Simulation summary

amorphous SiO2 with 4.1 OH per nm², bis(ethylcyclopentadienyl)ruthenium adsorbed on a full inhibitor layer of butyl(dimethylamino)dimethylsilane (bound by SiMe2(nBu)(NMe2) + H* → SiC6H15* + C2H7N; 2.1 per nm²), 1.45 nm² cell
functional: r2SCAN+rVV10
remark: one patch of a glass that a learned potential made; the slab has a lower form
closest approach of the molecule's Ru to any inhibitor H atom: 2.97 Å
elevation of the precursor's Ru above the highest non-hydrogen atom of the undisturbed layer: -0.4 Å
Bader charge of the adsorbate: 0.02 e

amorphous Si3N4 with 4.3 NH2 and 4.3 NH per nm², bis(ethylcyclopentadienyl)ruthenium adsorbed on a full inhibitor layer of benzotriazole (bound by benzotriazole + NH2* → C6H4N3* + NH3; 3.4 per nm²), less one molecule per cell,, 1.16 nm² cell
functional: r2SCAN+rVV10
remark: one patch of a glass that a learned potential made; the slab has a lower form
closest approach of the molecule's Ru to any inhibitor H atom: 2.96 Å
elevation of the precursor's Ru above the highest non-hydrogen atom of the undisturbed layer: -1.2 Å
Bader charge of the adsorbate: 0.01 e

TiN(100) (clean surface), (2,4-dimethylpentadienyl)(ethylcyclopentadienyl)ruthenium adsorbed on a full inhibitor layer of bis(dimethylamino)dimethylsilane (bound by SiMe2(NMe2)2 → SiC4H12N* + C2H6N*; 1.1 per nm²), 1.78 nm² of surface per supercell
functional: r2SCAN+rVV10
remark: its electronic state is in doubt
closest approach of the molecule's Ru to any inhibitor H atom: 3.16 Å
elevation of the precursor's Ru above the highest non-hydrogen atom of the undisturbed layer: 2.6 Å
Bader charge of the adsorbate: -0.01 e